Calculated properties

- orthorhombic Sn<sub>3</sub>Ti<sub>2</sub>O<sub>10</sub> (Cmm2, No. 35): a fit to the RPA's screening (on r2SCAN's bands) inverse screening length 1.42 Å⁻¹
- RbNaTa2O6 (P4/mmm): a fit to the RPA's screening (on r2SCAN's bands) inverse screening length 1.37 Å⁻¹
- orthorhombic barium digermanide: a fit to the RPA's screening (on r2SCAN's bands) inverse screening length 1.15 Å⁻¹
- triclinic Zr<sub>3</sub>Y<sub>4</sub>O<sub>12</sub> (P-1, No. 2): a fit to the RPA's screening (on r2SCAN's bands) inverse screening length 1.42 Å⁻¹
- hexagonal Li2O2 (P63/mmc): a fit to the RPA's screening (on r2SCAN's bands) inverse screening length 1.42 Å⁻¹
- hexagonal Ba<sub>3</sub>Ti<sub>3</sub>O<sub>12</sub>B<sub>2</sub> (P-62m, No. 189): a fit to the RPA's screening (on r2SCAN's bands) inverse screening length 1.39 Å⁻¹
- triclinic Ga<sub>2</sub>BaSiSe<sub>6</sub> (P1, No. 1): a fit to the RPA's screening (on r2SCAN's bands) inverse screening length 1.20 Å⁻¹
- rhombohedral Y<sub>3</sub>LaS<sub>6</sub> (R-3, No. 148): a fit to the RPA's screening (on r2SCAN's bands) inverse screening length 1.24 Å⁻¹
- orthorhombic ordered Sc<sub>0.25</sub>Al<sub>0.75</sub>N (Amm2, No. 38): a fit to the RPA's screening (on r2SCAN's bands) inverse screening length 1.38 Å⁻¹
- Cs2SiAs2 (Ibam): a fit to the RPA's screening (on r2SCAN's bands) inverse screening length 1.11 Å⁻¹
- tetragonal InCu<sub>2</sub>BSe<sub>4</sub> (I-4, No. 82): a fit to the RPA's screening (on r2SCAN's bands) inverse screening length 1.25 Å⁻¹
- ilmenite-type cadmium metastannate: a fit to the RPA's screening (on r2SCAN's bands) inverse screening length 1.42 Å⁻¹
- hexagonal Sn<sub>3</sub>BaO<sub>4</sub> (P-62c, No. 190): a fit to the RPA's screening (on r2SCAN's bands) inverse screening length 1.25 Å⁻¹
- Ga3AlO6 (P-1): a fit to the RPA's screening (on r2SCAN's bands) inverse screening length 1.45 Å⁻¹
- rhombohedral Al<sub>4</sub>CdAs<sub>4</sub>S (R3m, No. 160): a fit to the RPA's screening (on r2SCAN's bands) inverse screening length 1.18 Å⁻¹
- antiperovskite Li3OBr (Pm-3m): a fit to the RPA's screening (on r2SCAN's bands) inverse screening length 1.26 Å⁻¹